formula  symmetry  case  theory  remark  result
amorphous Ga2O3  -  O atom (of a hydroxyl; neighbours Ga at 1.85 Å (which has 4 O), Ga at 2.16 Å (5 O); H at 0.985 Å; 0.99 Å from the defect) at an O vacancy holding two H (charge +2; as one H on metal and a hydroxyl; the missing O was bonded to 3 Ga; nearest metals Ga at 1.8 Å, Ga at 1.8 Å, Ga at 2.6 Å, Ga at 3.1 Å and Ga at 3.5 Å)  HSE06 ΔSCF on r2SCAN geometries  a learned potential made the glass; without the cell's charged background, about 0.2 eV higher per unit of positive charge  core-electron binding energy shift ΔCEBE of O 1s from the O mean in the defect-free film 1.32 eV
ordered Hf₀.₅Zr₀.₅O₂  Pc  Pt replacing Hf (Pt_Hf), polar orthorhombic phase, Hf and Zr in alternate (001) planes, charge -2, atom: O with 2 Zr at 2.06 to 2.10 Å and 1 Hf at 2.14 Å, 2.9 Å from the defect  HSE06 ΔSCF on r2SCAN geometries  such values missed their lab check  O 1s core-level shift relative to the same site in the perfect crystal -1.11 eV; ΔE_B(O 1s) relative to the perfect-crystal O site average -0.88 eV
monoclinic hafnium oxide  -  W replacing Hf neighboring a Hf vacancy (W_Hf–V_Hf), charge -2, atom: O with 1 W at 1.77 Å and 1 Hf at 2.13 Å, 1.8 Å from the defect  r2SCAN ΔSCF  such values missed their lab check  O 1s core-level shift relative to the same site in the perfect crystal 0.41 eV; ΔE_B(O 1s) relative to the perfect-crystal O site average 0.17 eV; initial-state contribution to the O 1s core-level shift relative to the same site in the perfect crystal 0.91 eV; core-hole screening component of the oxygen 1s XPS chemical shift vs. the same crystallographic site in the defect-free crystal -0.50 eV
amorphous InGaZnO4 (cooled at 270 K/ps)  -  hydroxyl's O at interstitial H (charge +1)  LAK ΔSCF on r2SCAN geometries  a learned potential made the glass; without the cell's charged background, about 0.2 eV higher per unit of positive charge; some sites include a lasting rearrangement of the glass  site-averaged O 1s CLS (32 sites, site BE minus mean O BE in the defect-free film) 1.70 eV; O 1s chemical shift with respect to the average O 1s binding energy in the defect-free film, lowest of 32 sites 0.46 eV; O 1s BE shift vs. the defect-free film's O mean (highest of 32 sites) 2.60 eV; mean core-level binding-energy shift ΔE_B of O 1s (6 sites bonded to 2 In and 1 Zn, zero at the O average of the defect-free film) 1.56 eV; mean core-level binding-energy shift ΔE_B of O 1s (4 sites bonded to 1 In and 1 Ga, zero at the O average of the defect-free film) 1.88 eV; avg. ΔBE(O 1s) (6 sites bonded to 1 In + 1 Ga + 1 Zn, vs. mean O BE of the defect-free film) 1.91 eV
Si(100)-(2×1):F with F–Si–Si–F dimers  -  O atom (in C2H4O2; bonded to H and C) of reacted acetic acid (inserted into a surface Si-Si bond), adsorbate coverage of 0.85 per nm²  r2SCAN ΔSCF on r2SCAN+rVV10 geometries  not checked against measurements; other products may be lower  O 1s binding energy shift relative to O bonded to H and C in gas-phase AcOH -0.98 eV; initial-state part of the O 1s shift (relative to O bonded to H and C in gaseous AcOH) 1.18 eV; final-state (screening) part of the O 1s shift (relative to O bonded to H and C in gaseous AcOH) -2.16 eV
Si(110)–SiO₂ interface  -  O atom (bonded to 1 H at 0.99 Å and 2 Si at 1.74 to 1.75 Å; bonded to the added H; 3.5 Å into the amorphous SiO2 from the interface) at interstitial H (charge +1; 4.3 Å into the amorphous SiO2 from the interface) in a stack  PBEsol ΔSCF on HSE06 geometries  atoms' shifts narrowly missed their lab check; one small model of the interface  XPS binding-energy shift of O 1s from the same atom's defect-free value 3.60 eV; initial-state part of the defect-induced O 1s BE shift (same atom, with vs. without the defect) 3.51 eV; final-state (screening) contribution to the O 1s binding energy shift relative to the same atom in the defect-free structure 0.09 eV
Ru(0001) with one hcp-bound O atom per four top-layer Ru atoms (2×2 periodicity)  -  O atom (bonded to C, and to Ru of the surface; accepting an H bond from O) of intact adsorbed acetylacetone (enol), adsorbate coverage of 0.99 per nm²  r2SCAN ΔSCF on r2SCAN+rVV10 geometries  not checked against measurements  core-level O 1s binding-energy shift (relative to O bonded to C in gaseous Hacac, after adding the adsorbate-free surface's work function) -0.49 eV; initial-state part of the O 1s shift (relative to O bonded to C in gaseous Hacac, after adding the adsorbate-free surface's work function) 2.18 eV; final-state (screening) part of the O 1s shift (relative to O bonded to C in gaseous Hacac, after adding the adsorbate-free surface's work function) -2.67 eV
amorphous phase of In-Ga-Zn-O with 1:2:1 cation stoichiometry  -  O atom (neighbours In at 2.05 Å (which has 6 O), In at 2.10 Å (5 O), In at 2.19 Å (6 O), In at 2.28 Å (5 O)), pristine structure from quench run 3  LAK ΔSCF on r2SCAN geometries  not checked against measurements; a learned potential made the glass  core-electron binding energy shift ΔCEBE of O 1s from the O mean in the defect-free film -0.23 eV